Simulation summary

MgFeRuP₂ [I-4m2] | r²SCAN | mean Bader basin volume (Mg) 6.0 Å³ | mean Bader basin volume (Fe) 12.3 Å³ | mean Bader basin volume (Ru) 17.7 Å³ | mean Bader basin volume (P) 16.8 Å³
Sr₂Pd₂Bi [C2/c] | r²SCAN+rVV10 | field gradient Vzz (Sr) 4.53 ×10²¹ V/m² | field gradient's asymmetry (Sr) 0.58 | quadrupole coupling size (Sr) 33.4 MHz | highest NQR line (Sr) 5.41 MHz | field gradient Vzz (Pd) 14.3 ×10²¹ V/m² | field gradient's asymmetry (Pd) 0.44
Ba3RhBi [Pm-3m] | r²SCAN+rVV10 | absorption of a small sphere in water (400 to 700 nm) 17 μm²/μm³ | absorption of a small sphere in water (700 to 1350 nm) 4.7 μm²/μm³
Ca₇RhN₆ [Ibam] | r²SCAN | energy above hull 88 meV/atom | cohesive energy 4.26 eV/atom | density 3.46 g/cm³
LaBiOS₂ [P4/nmm] | r²SCAN shifted to the HSE06 gap with spin–orbit coupling | refractive index at long wavelengths 3.79 | electronic permittivity 14.3 | refractive index at 589 nm 3.73 | birefringence at long wavelengths 1.402 | birefringence at 589 nm 0.937 | onset of direct absorption at 1 per μm 0.69 eV
Co₂Sb₃Te [Pm] | r²SCAN | reflectance (450 nm) 54 % | reflectance (550 nm) 53 % | reflectance (633 nm) 51 % | reflectance (650 nm) 50 %
Na₃Ca₂BiO₆ [Fddd] | r²SCAN | nearest neighbours (Bi–O) 2.13 Å | nearest neighbours (Ca–O) 2.33 Å | nearest neighbours (Na–O) 2.40 Å
K₂PbBr₄ [Cmmm] | r²SCAN with spin–orbit coupling | valence spin splitting 0.00 meV | valence spin splitting coefficient α 0.00 eV Å | conduction spin splitting 0.00 meV | conduction spin splitting coefficient α 0.00 eV Å